| Formula | Space group | System | Functional | Remark | Result |
|---|---|---|---|---|---|
| gaseous Y(MeCp)3 | - | name: tris(methylcyclopentadienyl)yttrium | binary-encounter-Bethe (BEB) theory on G0W0 levels//ωB97X-D3(BJ) | not checked against measurements | Maxwellian-averaged ionization rate coefficient at an electron temperature of 2 eV 2.9e-15 m³/s; Maxwellian-averaged ionization rate coefficient at an electron temperature of 3 eV 1.7e-14 m³/s; Maxwellian-averaged ionization rate coefficient at an electron temperature of 5 eV 8.7e-14 m³/s; Maxwellian-averaged ionization rate coefficient at an electron temperature of 10 eV 3.9e-13 m³/s |
| gas-phase oxidative addition TaHCp2 + HCl → TaH2Cp2Cl | - | - | ωB97X-D3(BJ) | - | net charge on the Ta atom in reactant 1 by Hirshfeld partitioning 0.24 e; separation between the Cl and H atoms of the second reactant's reacting bond 1.28 Å; MBO(Cl–H) for the reacting bond in the second reactant 0.99; net atomic charge of Cl in the second reactant from Hirshfeld analysis -0.13 e |
| gas-phase dissociation NbF5(OMe2)⁻ → NbF4(OMe2)⁻ (as loosely held pieces) + F | - | - | ωB97M-V//ωB97X-D3(BJ) | not checked against measurements | ΔE_diss(0 K) 5.85 eV |
| reaction AlH3(N(CH3)3)* → AlH3* + N(CH3)3* on Mo(110) carrying 5.3 preadsorbed I per nm² | - | 1.12 nm² of surface per periodic cell | harmonic transition-state theory on rev-vdW-DF2 | this method missed its lab check on clean surfaces' barriers; it may split as it lands; the layer rearranges into a higher form than its reference, and a lower one may exist; no saddle, and the path may rise further; may be too fast, as any rise to the separated fragments isn't counted | log10 of the forward rate constant in s⁻¹ at 200 °C -1.6; log10 of the forward rate constant in s⁻¹ at 300 °C 1.2; log10 of the forward rate constant in s⁻¹ at 400 °C 3.2 |
| unmodified gold (111) | - | ordered monolayer of the carboxylic acid C12H25NO2 (R-COOH → RCOO* + ½ H2, R = 11-aminoundecyl), 5.49 × 10¹⁴ molecules/cm², 2 per cell | rev-vdW-DF2 | this kind of calculation missed its lab check; such changes were mostly too negative; without the herringbone reconstruction | ΔΦ -1.52 eV |
| reaction IrCp(CO)2* → IrCp(CO)* + CO* on Ir(111) precovered with 5.6 CO per nm² | - | 1.61 nm² of surface per periodic cell | rev-vdW-DF2 | this method missed its lab check on clean surfaces' barriers; it binds differently on the clean surface | change in transition-state energy from the clean surface, with both energies relative to the gas 0.95 eV |
| polar orthorhombic (Pca21) HfO2 with Y on 6.25% of the cation sites and compensating vacancies on 1.56% of the O sites | - | (001) film at -2% biaxial strain, one quasi-random Hf30Y2O63 cell, uniform polarization reversal with the polar and spacer layers swapping roles | r²SCAN+rVV10 | - | volume per cation site at the transition state 32.53 Å3; theoretical E_gap (at the transition state) 4.22 eV |
| cobalt on the Ni sublattice at the Σ3 (111)[1-10] symmetric tilt grain boundary in NiAl with the CsCl structure | - | solute coverage of 3.52 nm⁻² | r²SCAN + Landauer transport | this method missed its lab check on pure metals' clean boundaries; what a magnetic solute adds depends strongly on the functional; the functionals differ on the solute's moment; may not be converged | added area-specific resistance vs. the undoped boundary 0.182 fΩ m²; specific resistance (resistance × area) 0.881 fΩ m²; ⟨R⟩, average electron reflection probability 48.8 %; area-normalised Landauer conductance, G/A 0.5536 ×10¹⁵ S/m² |
| amorphous In-Zn oxide (In:Zn = 1:5) | - | O atom (of a hydroxyl; neighbours Zn at 2.02 Å (which has 4 O), Zn at 2.04 Å (4 O), Zn at 2.20 Å (5 O); H at 0.972 Å; 0.97 Å from the defect) at interstitial H (charge +1; as a hydroxyl; nearest metals Zn at 2.4 Å, Zn at 2.4 Å, Zn at 2.6 Å, Zn at 2.7 Å and Zn at 2.7 Å) | r²SCAN with a full core hole | such values missed their lab check; a learned potential made the glass | O K-edge XANES onset shift (same atom, with defect minus without) 1.73 eV; shift in the center of gravity of the O K-edge absorption relative to the same atom without the defect 0.67 eV |
| amorphous Ga2O3 | - | O atom (neighbours Ga at 1.83 Å (which has 4 O), Ga at 1.85 Å (4 O), Ga at 2.01 Å (5 O)), defect-free, quenched sample 8, 1 eV broadening, energy scale calibrated to ZnO's measured peak | r²SCAN with a full core hole | not checked against measurements; a learned potential made the glass | O K-edge XANES peak height (absolute cross section, peak 1 of 3) 1.47 Mb; O K-edge XANES peak height (absolute cross section, 2nd of 3 peaks) 0.96 Mb; photoabsorption cross-section σ at the 3rd of 3 O K-edge peaks 0.62 Mb |
| MgZnO2 | Pmc21 | interstitial Ag, an ordered alloy | r²SCAN with HSE06 band edges | a lower state may be missing; an unsure finite-size correction; such peaks were too low in GaN | PL peak position for radiative electron capture by the +2 charge state 2.41 eV |
| gas-phase dissociative electron attachment e⁻ + Y(NH2)(OEt)2 → Y(OEt)2 + NH2⁻ | - | - | r²SCAN-D4//ωB97X-D3(BJ) | not checked against measurements | thermochemical onset at 0 K 3.28 eV |
| decomposition of chemisorbed or physisorbed CH3C(CH)OH to surface-bound CH3C(CH)O and H on Co/Si-terminated CoSi2(110) | - | - | optB88-vdW//rev-vdW-DF2 | the same calculation in rev-vdW-DF2 missed its lab check | barrier height from the adsorbed reactant to the transition state 0.41 eV |
| baddeleyite (ZrO2) | - | nitrogen on the oxygen site paired with niobium on the zirconium site, charge -1, spin 1/2, on the O site with 4 Zr at a mean 2.21 Å, about C1 symmetry, nucleus: O with 3 Zr at 2.16 to 2.26 Å and 1 Nb at 2.20 Å, 2.2 Å from the atom with the most spin | HSE | - | smallest-magnitude principal value of the ¹⁷O hyperfine tensor 3.04 MHz; principal component of A(¹⁷O) with the second-largest magnitude 3.93 MHz; ¹⁷O principal hyperfine coupling constant (largest in magnitude) -7.71 MHz; core contribution to the ¹⁷O Fermi contact term 1.71 MHz |
| Ru(0001) (clean) | - | band of the wag of NH2 bonded to two Ru (2 modes per cell) at the reacting site after the step N2H4 → NH2* + NH2* (N2H4 dissociates at its N-N bond), cell covering 1.0 square nanometres | rev-vdW-DF2 | not checked against measurements; the product may have lower forms | infrared intensity per cell for polarization perpendicular to the surface 0.0 km/mol |
| wurtzite AlN co-doped with Ca (8.33% of cation sites) and Hf (8.33% of cation sites) | - | film orientation (0001), biaxial strain -1%, one Al40Ca4Hf4N48 SQS, switching path: uniform, via layered hexagonal | r²SCAN+rVV10 | - | volume per cation site at the transition state 20.05 Å3; axial ratio c/a of the saddle-point configuration 1.452; theoretical E_gap (at the transition state) 2.27 eV |
| SiH2Cl2(ads) → SiHCl2(ads) + H(ads) over Cp-precovered (1.9 per nm²) Ni/Si-terminated NiSi(111) | - | 1.54 nm² of surface per periodic cell | RPBE//rev-vdW-DF2 | not checked against measurements; an adsorbed state may be short-lived | energy of reaction with all species adsorbed separately -1.29 eV |
| β-Si3N4(0001) surface terminated with 6.0 NH2 and 6.0 NH per nm² | - | band of the Si-N stretch of NH2 bonded to Si (mixed with the motion of the slab's own bonds; the lower in wavenumber of 2 such; one mode per cell) at the reacting site after the step N-H* + Hf(NMe2)4 → N-Hf(NMe2)3* + HNMe2, cell covering 1.5 square nanometres | r²SCAN+rVV10 | the product may have lower forms | average length of the stretching bonds 1.743 Å; k∥ (Cartesian, interatomic, along the bond) 18.5 eV/Å² |
| amorphous mixed oxide of indium, gallium and zinc in the atomic proportions 1:1:4 | - | Zn atom (bonded to 4 O; 3.80 Å from the defect) at an O vacancy (charge +2; the missing O was bonded to 1 In, 1 Ga and 2 Zn; nearest metals Zn at 2.6 Å, In at 2.6 Å, Ga at 2.7 Å, Zn at 2.8 Å and Ga at 3.2 Å) | LAK on r²SCAN geometries | such values missed their lab check; a learned potential made the glass | ⁶⁷Zn NMR quadrupolar coupling parameter C_Q 30.3 MHz |
| CH on Se's site in free-standing monolayer 1T-SnSe2 | - | - | r²SCAN+rVV10 | such values missed their lab check | double donor level (2+/1+) above Ev -0.48 eV; double donor level (2+/1+) below Ec 1.58 eV; vacuum-referenced (+2/+1) charge transition level -6.82 eV; transition level (1+/1-) above Ev 0.46 eV; transition level (1+/1-) below Ec 0.65 eV; vacuum-referenced (+1/-1) charge transition level -5.88 eV |
| zincblende GaAs | - | silicon on the gallium site paired with a hydrogen interstitial, charge state +1, total spin 1/2, approximate point group C3v | HSE | this charge is never the stable one | net unpaired spin on all arsenic atoms combined 0.64 electrons; net unpaired spin on all gallium atoms combined 0.09 electrons; net unpaired spin on all hydrogen atoms combined 0.14 electrons; net unpaired spin on all silicon atoms combined 0.13 electrons |
| oxygen interstitial near the heterointerface of an amorphous HfO2 film on amorphous InGa3Zn2O8 | - | 1.1 Å into amorphous InGa3Zn2O8 from interface 1, bonded to 1 Hf + 1 O at charge +2 and to 1 Ga + 1 Hf + 1 In at charge -2 | HSE | one site in one model; a metastable level; includes a wider rearrangement of the stack; not converged with the cell's size; this method missed its lab check | Et − Ev (-1/-2), a-InGa3Zn2O8 1.15 eV; energy from the -1/-2 transition level up to the amorphous InGa3Zn2O8 CBM 1.71 eV; Et − Ev (-1/-2), a-HfO2 0.63 eV; energy from the -1/-2 transition level up to the amorphous HfO2 CBM 4.93 eV |
| ordered In0.5Ga0.5As | - | lattice Ga atom given an initial recoil energy, CuAu-ordered zinc blende structure, bonded to 4 As, 144-atom cell at 0 K | r²SCAN molecular dynamics | not checked against measurements | mean threshold displacement energy for any lasting damage, over 6 random directions 15.7 eV; lowest threshold displacement energy for any lasting damage, of 10 directions tried 7.24 eV; mean TDE for producing a Frenkel pair of any atom, not only the struck one, over 6 random directions 17.8 eV; minimum Ed for Frenkel-pair formation over 10 recoil directions, any atom displaced 7.24 eV |
| clean TiN(100) surface | - | Cl atom (bonded to Ti of the surface) of the adsorbed product of the step TaCl5 → TaCl4* + Cl*, adsorbed at a surface density of 0.86 × 10¹⁴ per cm² | r²SCAN ΔSCF on r²SCAN+rVV10 geometries | its lab check passed, but had no case like this; the product may have lower forms | Cl 2p3/2 core-level binding energy relative to EF (calibrated against one experimental peak) 197.92 eV |